DFT results

Crystal	Space group	System	Method	Computed smallest direct gap [eV]
Zn4O3S	I-42m, #121	under an applied pressure of 4 GPa	HSE06 hybrid DFT	2.424